Calculations on the LaGaO3/AgSbO3 heterojunction, coherently strained to (001)-oriented AgSbO3 with a dielectric-dependent hybrid+SOC yield a hole barrier from the first layer into the second of -0.795 eV, a calculated first layer's gap of 5.786 eV and a calculated second layer's gap of 1.001 eV.

Calculations on the Al0.1875Ga0.8125N/In0.125Al0.4375Ga0.4375N heterojunction, coherently strained to (0001)-oriented GaN with HSE06+SOC (remark: this method failed a lab check: barrier for holes) yield a hole barrier from the first layer into the second of 0.057 eV.

With HSE06+SOC, we obtain for the AlAs0.875Sb0.125/Ge heterojunction, coherently strained to (110)-oriented GaAs a hole barrier from the first layer into the second of -0.952 eV, a calculated first layer's gap of 1.599 eV and a calculated second layer's gap of 0.711 eV.

With HSE06+SOC, we obtain for the Al0.8125Ga0.1875As/ZnS0.1875Se0.6875Te0.125 heterojunction, coherently strained to (110)-oriented Ge a hole barrier from the first layer into the second of 0.436 eV, a calculated first layer's gap of 1.959 eV and a calculated second layer's gap of 2.139 eV.

With HSE06+SOC, we obtain for the In0.125Al0.875N/Al0.875Ga0.125N heterojunction, coherently strained to (10−10)-oriented In0.125Al0.875N (remark: this method failed a lab check: barrier for holes) a hole barrier from the first layer into the second of 0.189 eV.

With a dielectric-dependent hybrid+SOC, we obtain for the LaAl0.75Lu0.25O3/KTa0.75Nb0.25O3 heterojunction, coherently strained to (001)-oriented LaAl0.75Lu0.25O3 a hole barrier from the first layer into the second of 0.426 eV, a calculated first layer's gap of 5.942 eV and a calculated second layer's gap of 3.574 eV.

With a dielectric-dependent hybrid+SOC, we obtain for the PbHf0.25Sn0.75O3/SrZrO3 heterojunction, coherently strained to (001)-oriented BaSnO3 a hole barrier from the first layer into the second of 0.971 eV, a calculated first layer's gap of 3.433 eV and a calculated second layer's gap of 5.916 eV.

With a dielectric-dependent hybrid+SOC, we obtain for the BaZr0.75Sn0.25O3/YLuO3 heterojunction, coherently strained to (001)-oriented BaZr0.75Sn0.25O3 a hole barrier from the first layer into the second of -0.694 eV, a calculated first layer's gap of 5.434 eV and a calculated second layer's gap of 6.017 eV.

With a dielectric-dependent hybrid+SOC, we obtain for Ba0.5Sr0.5TiO3/KNb0.25Sb0.75O3 on PrScO3(001) a hole barrier from the first layer into the second of 0.512 eV, a calculated first layer's gap of 3.161 eV and a calculated second layer's gap of 2.754 eV.

With a dielectric-dependent hybrid+SOC, we obtain for the NaNbO3/AgNbO3 heterojunction, coherently strained to (001)-oriented AgNbO3 a hole barrier from the first layer into the second of -0.817 eV, a calculated first layer's gap of 3.392 eV and a calculated second layer's gap of 2.263 eV.

Calculations on Ge/Zn0.6875Cd0.3125S on Ge(110) with HSE06+SOC yield a hole barrier from the first layer into the second of 1.993 eV, a calculated first layer's gap of 0.716 eV and a calculated second layer's gap of 2.575 eV.

With a dielectric-dependent hybrid+SOC, we obtain for the BaZrO3/Ba0.5Pb0.5HfO3 heterojunction, coherently strained to (001)-oriented SrZr0.5Hf0.5O3 a hole barrier from the first layer into the second of -0.847 eV, a calculated first layer's gap of 5.293 eV and a calculated second layer's gap of 4.372 eV.

With a dielectric-dependent hybrid+SOC, we obtain for the β-Ga2O3/β-Al0.75In0.5Ga0.75O3 heterojunction, coherently strained to (001)-oriented β-Al0.75In0.5Ga0.75O3 (remark: this method failed a lab check: barrier for holes) a hole barrier from the first layer into the second of -0.005 eV.

With HSE06+SOC, we obtain for the In0.1875Ga0.8125As/Ge heterojunction, coherently strained to (110)-oriented GaAs a hole barrier from the first layer into the second of -0.463 eV, a calculated first layer's gap of 1.057 eV and a calculated second layer's gap of 0.711 eV.

With a dielectric-dependent hybrid+SOC, we obtain for the LaScO3/PbHf0.75Sn0.25O3 heterojunction, coherently strained to (001)-oriented PbHf0.75Sn0.25O3 a hole barrier from the first layer into the second of -0.687 eV, a calculated first layer's gap of 6.106 eV and a calculated second layer's gap of 3.569 eV.

With HSE06+SOC, we obtain for In0.125Ga0.875As/Ge on Ge(110) a hole barrier from the first layer into the second of -0.498 eV, a calculated first layer's gap of 1.110 eV and a calculated second layer's gap of 0.716 eV.

Calculations on BiAlO3/NaTaO3 on NaTaO3(001) with a dielectric-dependent hybrid+SOC yield a hole barrier from the first layer into the second of 0.627 eV, a calculated first layer's gap of 2.861 eV and a calculated second layer's gap of 4.481 eV.

With a dielectric-dependent hybrid+SOC, we obtain for the Ca0.5Pb0.5SnO3/Ba0.5Pb0.5TiO3 heterojunction, coherently strained to (001)-oriented SrTiO3 a hole barrier from the first layer into the second of -0.181 eV, a calculated first layer's gap of 3.514 eV and a calculated second layer's gap of 2.465 eV.

With a dielectric-dependent hybrid+SOC, we obtain for the LaLuO3/LaScO3 heterojunction, coherently strained to (001)-oriented LaInO3 a hole barrier from the first layer into the second of 0.278 eV, a calculated first layer's gap of 6.608 eV and a calculated second layer's gap of 6.049 eV.

With a dielectric-dependent hybrid+SOC, we obtain for the β-Al0.25In0.25Ga1.5O3/β-Al0.5Ga1.5O3 heterojunction, coherently strained to (010)-oriented β-Al0.5Ga1.5O3 (remark: this method failed a lab check: barrier for holes) a hole barrier from the first layer into the second of 0.003 eV.

Calculations on the Hg0.375Cd0.625Te/In0.8125Ga0.1875Sb heterojunction, coherently strained to (110)-oriented InSb with HSE06+SOC (remark: a layer has next to no gap) yield a hole barrier from the first layer into the second of -0.471 eV, a calculated first layer's gap of 0.603 eV and a calculated second layer's gap of -0.073 eV.

Calculations on β-Al1.25In0.25Ga0.5O3/β-Al0.75Ga1.25O3 on β-Ga2O3(010) with a dielectric-dependent hybrid+SOC (remark: this method failed a lab check: barrier for holes) yield a hole barrier from the first layer into the second of -0.148 eV.

Calculations on the PbTiO3/CaHf0.25Sn0.75O3 heterojunction, coherently strained to (001)-oriented SrTiO3 with a dielectric-dependent hybrid+SOC yield a hole barrier from the first layer into the second of 1.790 eV, a calculated first layer's gap of 2.410 eV and a calculated second layer's gap of 5.874 eV.

Calculations on the La0.5Bi0.5AlO3/LaAl0.75Sc0.25O3 heterojunction, coherently strained to (001)-oriented BiAl0.25Ga0.75O3 with a dielectric-dependent hybrid+SOC yield a hole barrier from the first layer into the second of 0.343 eV, a calculated first layer's gap of 4.344 eV and a calculated second layer's gap of 5.886 eV.